Computed values

Formula & Symmetry & Case & Theory & Remark & Result \\
\hline
amorphous HfO$_2$ on an amorphous InGaZnO$_4$ substrate & - & Hf atom (bonded to 6 O at 2.00 to 2.37 Å; 2.3 Å from the defect's centre; 3.6 Å into the amorphous HfO2 from the interface) at an O vacancy with added 2 H (charge +4; 5.3 Å into the amorphous HfO2 from the interface) in a stack & r²SCAN ΔSCF on HSE06 geometries & atoms' shifts narrowly missed their lab check; one small model of the interface; includes a wider rearrangement of the stack; the passivant doesn't stay bonded at the defect; the frozen core made Hf's shifts 21% too large in test molecules & core-level Hf 4f binding-energy shift (relative to the mean line inside the amorphous HfO2 without the defect) 0.64 eV \\
monoclinic zirconium oxide & P2$_1$/c, monoclinic & vacancy–hafnium defect pair (VO–HfZr), charge +2, on the O site with 3 Zr at 2.05 to 2.16 Å, atom: Hf with 6 O at 2.02 to 2.14 Å, part of the defect & r²SCAN ΔSCF & such values missed their lab check, which had only other elements; the frozen core may make Hf's shifts 10 to 20% too large & core-level Hf 4f binding-energy shift (relative to Hf on Zr's site at charge 0) 0.47 eV; initial-state part of the Hf 4f shift (relative to Hf on Zr's site at charge 0) 0.44 eV; final-state (screening) part of the Hf 4f shift (relative to Hf on Zr's site at charge 0) 0.03 eV \\
HfO$_2$ on Si(001) with an interfacial SiO$_2$ layer & - & Hf atom (bonded to 6 O at 2.06 to 2.30 Å and 1 Hf at 3.82 Å; 2.0 Å from the defect's centre; 2.2 Å into the amorphous HfO2 from the SiO2/HfO2 interface nearest the channel's upper face) at an O vacancy (charge 0; 1.1 Å into the amorphous HfO2 from the SiO2/HfO2 interface nearest the channel's upper face) in a stack & HSE06 ΔSCF & atoms' shifts narrowly missed their lab check; one small model of the interface; without the defect, a final state kept from drawing electrons into an empty level; a final state kept from drawing electrons into an empty level; the frozen core made Hf's shifts 21% too large in test molecules & core-level Hf 4f binding-energy shift (relative to the same atom without the defect) -0.53 eV \\
amorphous SiO$_2$ with a monoclinic HfO$_2$(001) overlayer & - & Hf atom (bonded to 5 O at 1.93 to 2.28 Å; 2.0 Å from the defect's centre; 1.2 Å into the monoclinic HfO2 from the interface) at an O vacancy (charge 0; 2.5 Å into the monoclinic HfO2 from the interface) in a stack & PBEsol ΔSCF on HSE06 geometries & atoms' shifts narrowly missed their lab check; one small model of the interface; the frozen core made Hf's shifts 21% too large in test molecules & core-level Hf 4f binding-energy shift (relative to the same atom without the defect) -0.52 eV; initial-state part of the Hf 4f shift (relative to the same atom without the defect) -0.10 eV; final-state (screening) part of the Hf 4f shift (relative to the same atom without the defect) -0.42 eV \\